{"compound": "amorphous InGaZnO4 generated with a cooling rate of 270 K/ps", "system": "Ga atom (bonded to 4 O; 3.60 Å from the defect) at interstitial H (charge +1; as a hydroxyl; nearest metals Ga at 2.4 Å, In at 2.6 Å, In at 2.8 Å, Zn at 2.9 Å and Ga at 3.1 Å)", "method": "LAK on r2SCAN geometries", "remark": "such values missed their lab check; a learned potential made the glass", "⁷¹Ga quadrupolar coupling constant C_Q [MHz]": -13.9}